Computed values

## tetragonal Pd8PI [P-4], uniaxial strain ∥ [110]: +1%
PBEsol results
DOS within ~0.2 eV of EF: 0.479 states/eV per atom

## Ga5AlP6 [Cm], +4.5% biaxial strain in the (001) plane
GFN1-xTB (tight binding) results
cell volume per atom: 24 Å³/atom

## PbS, sheet, on the lattice of PbSe
PBEsol results
E_vac − E_CBM: 3.2 eV

## Hf2Fe4SnC [P4/mmm]
RPBE results
remark: doubtful
DOS within ~0.2 eV of EF: 0.191 states/eV per atom

## orthorhombic PtNiCu2 [Pmm2]
PBE results
cell volume per atom: 13 Å³/atom

## monoclinic In4Ga3AlN8 [Pm], sheared by +4.5% between the [001] and [010] axes
PBE0@PBE results
calculated energy gap: 2.0 eV

## orthorhombic Ag5NiSn2 [Pmm2], uniaxial strain ∥ [001]: +2.4%
LDA results
maximum distance from Sn to its first-shell neighbors: 3.087 angstrom
average Poisson strain: -0.814 %

## WS2, nanosheet, uniaxial Δa/a0 = -0.5%, with a the shortest lattice vector
Stillinger-Weber (force field) results
lowest q = 0 optical phonon frequency ν_opt (minus sign if imaginary): 276.8 1/cm

## rhombohedral TaNbSi2 [R-3m]
optB86b-vdW results
DOS within ~0.2 eV of EF: 0.644 states/eV per atom
mean magnitude of the group velocity on the Fermi surface: 4.848 10⁵ m/s

## cubic LiIrIn2 [Fm-3m]
PET-MAD-S 1.6 (machine-learned potential) results
shear modulus (VRH average): 42.49 GPa
Young's modulus (Voigt–Reuss–Hill average): 112.7 GPa
elastic stiffness coefficient c11: 129.9 GPa
elastic stiffness coefficient c12: 96.88 GPa
elastic stiffness coefficient c44: 78.37 GPa
Poisson's ratio from the Hill-averaged bulk and shear moduli: 0.326

## Sb2Se3, nanosheet
PBE results
a-axis lattice constant: 4.037 angstrom
lattice constant b: 10.49 angstrom
mean nearest-neighbour distance: 2.699 angstrom
vertical height h between the lowest and highest atoms: 5.873 angstrom

## tetragonal Ta3VSe10 [P-4]
mBJ results
calculated minimum direct band gap: 0.447 eV